First-principles data

Q: What does r2SCAN give for an In atom (neighbours O at 2.11, 2.16, 2.17, 2.23, 2.39 and 2.41 Å; nearest metal Ga at 3.06 Å; 3.08 Å from the defect) at interstitial H (charge +1; as a hydroxyl; nearest metals Ga at 2.5 Å, In at 2.6 Å, In at 2.8 Å, In at 3.1 Å and In at 3.3 Å) in amorphous In-Ga-Zn oxide (In:Ga:Zn = 3:2:1) (remark: such values missed their lab check, which had only other elements; a learned potential made the glass)?
A: The C_Q(¹¹⁵In) is 299 MHz and the quadrupolar asymmetry is 0.54.

Task: estimate the LAK on r2SCAN geometries result for an In atom (bonded to 6 O; 3.96 Å from the defect) at interstitial H (charge -1; as H on metal; nearest metals In at 1.8 Å, In at 1.9 Å, In at 3.0 Å, In at 3.1 Å and In at 3.1 Å) in amorphous oxide of In and Ga in the atomic ratio 3:1 (remark: such values missed their lab check, which had only other elements; a learned potential made the glass; usually not the lowest form at this charge).
Answer: C_Q(¹¹⁵In) 143 MHz

Task: estimate the r2SCAN result for an In atom (bonded to 6 O; 3.80 Å from the defect) (the higher in coupling of 2 such) at an O vacancy holding one H (charge +1; as H on metal; the missing O was bonded to 3 In; nearest metals In at 2.0 Å, In at 2.3 Å, In at 3.4 Å, In at 3.6 Å and In at 3.8 Å) in amorphous oxide of In and Zn in the atomic ratio 2:1 (remark: such values missed their lab check, which had only other elements; a learned potential made the glass).
Answer: C_Q(¹¹⁵In) -118 MHz and quadrupolar asymmetry 0.43

Q: What does r2SCAN give for an In atom (bonded to 6 O; 3.82 Å from the defect) at an O vacancy holding two H (charge +2; as one H on metal and a hydroxyl; the missing O was bonded to 1 In and 2 Zn; nearest metals Zn at 1.9 Å, Zn at 2.0 Å, In at 2.2 Å, Zn at 2.7 Å and Zn at 3.1 Å) in amorphous oxide with a metal composition of In:Ga:Zn = 5:1:6 (remark: such values missed their lab check, which had only other elements; a learned potential made the glass)?
A: The C_Q(¹¹⁵In) is 107 MHz and the quadrupolar asymmetry is 0.46.

Q: What does r2SCAN give for an In atom (bonded to 5 O; 3.96 Å from the defect) at an O vacancy (charge +2; the missing O was bonded to 2 In and 1 Zn; nearest metals Zn at 1.9 Å, In at 1.9 Å, In at 2.3 Å, In at 3.1 Å and In at 3.2 Å) in amorphous oxide with a metal composition of In:Ga:Zn = 4:1:1 (remark: such values missed their lab check, which had only other elements; a learned potential made the glass; the sign means little, as η is near 1)?
A: The C_Q(¹¹⁵In) is -210 MHz and the quadrupolar asymmetry is 0.96.

Q: What does LAK on r2SCAN geometries give for an In atom (bonded to 4 O; to 5 O without the defect; 3.42 Å from the defect) at interstitial H (charge +1; as a hydroxyl; nearest metals Zn at 2.5 Å, Zn at 2.6 Å, In at 2.8 Å, In at 2.8 Å and In at 3.2 Å) in amorphous oxide with a metal composition of In:Ga:Zn = 2:1:2 (remark: such values missed their lab check, which had only other elements; a learned potential made the glass; includes a lasting rearrangement of the glass)?
A: The C_Q(¹¹⁵In) is 218 MHz.

Task: estimate the r2SCAN result for an In atom (bonded to 5 O; 3.00 Å from the defect) at an O vacancy holding two H (charge +2; as one H on metal and a hydroxyl; the missing O was bonded to 2 In and 1 Ga; nearest metals Ga at 1.8 Å, In at 2.3 Å, In at 2.9 Å, In at 3.7 Å and Ga at 3.7 Å) in amorphous In-Ga oxide (In:Ga = 1:1) (remark: such values missed their lab check, which had only other elements; a learned potential made the glass).
Answer: C_Q(¹¹⁵In) -190 MHz and quadrupolar asymmetry 0.60

Task: estimate the r2SCAN result for an In atom (bonded to 6 O; 3.49 Å from the defect) at an O vacancy (charge 0; the missing O was bonded to 3 Ga; nearest metals Ga at 1.5 Å, Ga at 2.0 Å, Ga at 2.1 Å, In at 3.5 Å and Ga at 3.7 Å) in amorphous In-Ga oxide (In:Ga = 1:5) (remark: such values missed their lab check, which had only other elements; a learned potential made the glass).
Answer: C_Q(¹¹⁵In) 116 MHz and quadrupolar asymmetry 0.36

Q: What does r2SCAN give for an In atom (bonded to 5 O; 3.32 Å from the defect) at interstitial H (charge +1; as a hydroxyl; nearest metals In at 2.6 Å, Ga at 2.7 Å, In at 2.7 Å, In at 2.9 Å and In at 3.0 Å) in amorphous oxide with a metal composition of In:Ga:Zn = 3:1:1 (remark: such values missed their lab check, which had only other elements; a learned potential made the glass)?
A: The C_Q(¹¹⁵In) is 161 MHz and the quadrupolar asymmetry is 0.40.

Q: What does r2SCAN give for an In atom (bonded to 5 O; to 6 O without the defect; 3.91 Å from the defect) at an O vacancy (charge +2; the missing O was bonded to 3 In and 1 Zn; nearest metals Zn at 2.1 Å, In at 2.5 Å, In at 2.6 Å, In at 2.8 Å and Zn at 3.1 Å) in amorphous oxide with a metal composition of In:Ga:Zn = 5:1:3 (remark: such values missed their lab check, which had only other elements; a learned potential made the glass; includes a lasting rearrangement of the glass)?
A: The C_Q(¹¹⁵In) is -281 MHz and the quadrupolar asymmetry is 0.48.

Q: What does HSE06 on r2SCAN geometries give for an In atom (bonded to 5 O at 2.05 to 2.21 Å) in a-In2O3 (defect-free, quenched sample 5) (remark: such values missed their lab check, which had only other elements; a learned potential made the glass; the sign means little, as η is near 1)?
A: The C_Q(¹¹⁵In) is 308 MHz.

Q: What does HSE06 on r2SCAN geometries give for an In atom (with a share of the trapped electrons; neighbours O at 2.09, 2.21, 2.32 and 2.38 Å; nearest metal In at 3.03 Å; 2.85 Å from the defect) at interstitial H (charge -1; as a hydroxyl; nearest metals Zn at 2.5 Å, In at 2.6 Å, In at 2.8 Å, In at 2.9 Å and In at 3.3 Å) in amorphous oxide with a metal composition of In:Ga:Zn = 10:1:1 (remark: such values missed their lab check, which had only other elements; a learned potential made the glass; it may ionize in a larger cell; metals trap two of the electrons, and in HSE06 such forms are almost never as stable as charge +1)?
A: The C_Q(¹¹⁵In) is -412 MHz and the quadrupolar asymmetry is 0.26.

Task: estimate the r2SCAN result for an In atom (bonded to 6 O; 3.97 Å from the defect) at an O vacancy holding one H (charge +1; as H on metal; the missing O was bonded to 1 In and 3 Zn; nearest metals Zn at 1.9 Å, Zn at 2.0 Å, In at 2.3 Å, Zn at 2.6 Å and Zn at 3.4 Å) in amorphous oxide of In and Zn in the atomic ratio 1:2 (remark: such values missed their lab check, which had only other elements; a learned potential made the glass).
Answer: C_Q(¹¹⁵In) -124 MHz and quadrupolar asymmetry 0.51

Task: estimate the LAK on r2SCAN geometries result for an In atom (bonded to 6 O; 3.58 Å from the defect) at an O vacancy (charge 0; the missing O was bonded to 1 Ga and 2 Zn; nearest metals Zn at 1.5 Å, Ga at 1.7 Å, Zn at 1.9 Å, Ga at 3.2 Å and In at 3.6 Å) in amorphous oxide with a metal composition of In:Ga:Zn = 1:4:1 (remark: such values missed their lab check, which had only other elements; a learned potential made the glass; includes a lasting rearrangement of the glass).
Answer: C_Q(¹¹⁵In) -113 MHz

Task: estimate the r2SCAN result for an In atom (bonded to 5 O at 2.06 to 2.25 Å) in amorphous oxide of In and Ga in the atomic ratio 2:1 (defect-free, quenched sample 8) (remark: such values missed their lab check, which had only other elements; a learned potential made the glass).
Answer: C_Q(¹¹⁵In) 216 MHz and quadrupolar asymmetry 0.83

Task: estimate the r2SCAN result for an In atom (bonded to 6 O; 3.69 Å from the defect) at interstitial H (charge -1; as H on metal; nearest metals In at 1.9 Å, In at 2.0 Å, Zn at 2.3 Å, Zn at 2.8 Å and In at 3.2 Å) in amorphous oxide with a metal composition of In:Ga:Zn = 3:1:2 (remark: such values missed their lab check, which had only other elements; a learned potential made the glass; usually not the lowest form at this charge).
Answer: C_Q(¹¹⁵In) 337 MHz and quadrupolar asymmetry 0.31

Q: What does HSE06 on r2SCAN geometries give for an In atom (with a share of the trapped electrons; neighbours O at 2.19, 2.25, 2.25, 2.31 and 2.32 Å; nearest metal In at 2.85 Å; 3.73 Å from the defect) at an O vacancy holding one H (charge -1; as H on metal; the missing O was bonded to 1 In and 2 Ga; nearest metals Ga at 1.9 Å, Ga at 2.0 Å, In at 2.3 Å, In at 3.0 Å and Zn at 3.5 Å) in amorphous oxide with a metal composition of In:Ga:Zn = 2:1:1 (remark: such values missed their lab check, which had only other elements; a learned potential made the glass; it may ionize in a larger cell; metals trap two of the electrons, and in HSE06 such forms are almost never as stable as charge +1)?
A: The C_Q(¹¹⁵In) is -225 MHz and the quadrupolar asymmetry is 0.33.

Task: estimate the r2SCAN result for an In atom (bonded to 6 O; 3.24 Å from the defect) at interstitial H (charge -1; as H on metal; nearest metals Zn at 1.7 Å, In at 1.9 Å, In at 2.8 Å, Zn at 2.8 Å and Zn at 2.9 Å) in amorphous In-Zn oxide (In:Zn = 1:5) (remark: such values missed their lab check, which had only other elements; a learned potential made the glass; usually not the lowest form at this charge).
Answer: C_Q(¹¹⁵In) 211 MHz and quadrupolar asymmetry 0.48

Q: What does LAK on r2SCAN geometries give for an In atom (bonded to 6 O; to 5 O without the defect; 3.89 Å from the defect) at interstitial H (charge +1; as a hydroxyl; nearest metals Zn at 2.5 Å, Zn at 2.5 Å, Zn at 2.6 Å, In at 2.7 Å and In at 3.2 Å) in amorphous oxide with a metal composition of In:Ga:Zn = 2:1:3 (remark: such values missed their lab check, which had only other elements; a learned potential made the glass; includes a lasting rearrangement of the glass)?
A: The C_Q(¹¹⁵In) is 93 MHz.

Task: estimate the LAK on r2SCAN geometries result for an In atom (bonded to 5 O; 3.72 Å from the defect) at an O vacancy holding two H (charge 0; as two H on metals; the missing O was bonded to 2 In, 1 Ga and 1 Zn; nearest metals In at 2.0 Å, Ga at 2.3 Å, Zn at 2.6 Å, In at 2.6 Å and Zn at 3.5 Å) in amorphous InGaZnO4 of low density (4.75 g/cm³) (remark: such values missed their lab check, which had only other elements; a learned potential made the glass; includes a lasting rearrangement of the glass; the sign means little, as η is near 1).
Answer: C_Q(¹¹⁵In) -173 MHz

Task: estimate the HSE06 on r2SCAN geometries result for an In atom (with a share of the trapped electrons; neighbours O at 2.15, 2.20, 2.33 and 2.57 Å; nearest metal In at 2.88 Å; 3.06 Å from the defect) at interstitial H (charge -1; as a hydroxyl; nearest metals Ga at 2.4 Å, Ga at 2.8 Å, Zn at 2.8 Å, In at 2.9 Å and In at 3.1 Å) in amorphous In-Ga-Zn oxide (In:Ga:Zn = 2:3:1) (remark: such values missed their lab check, which had only other elements; a learned potential made the glass; it may ionize in a larger cell; metals trap two of the electrons, and in HSE06 such forms are almost never as stable as charge +1; includes a lasting rearrangement of the glass).
Answer: C_Q(¹¹⁵In) 200 MHz and quadrupolar asymmetry 0.80

Task: estimate the r2SCAN result for an In atom (bonded to 6 O; 3.64 Å from the defect) at an O vacancy with one H 3.4 Å away (charge -1; as H on metal; the missing O was bonded to 3 In and 1 Zn; the metals nearest to the vacant site are In at 1.7 Å, Zn at 2.0 Å, Zn at 2.2 Å, Zn at 2.7 Å and Zn at 3.0 Å) in amorphous oxide of In and Zn in the atomic ratio 1:3 (remark: such values missed their lab check, which had only other elements; a learned potential made the glass; it may ionize in a larger cell; metals trap two of the electrons, and in HSE06 such forms are almost never as stable as charge +1).
Answer: C_Q(¹¹⁵In) 306 MHz and quadrupolar asymmetry 0.36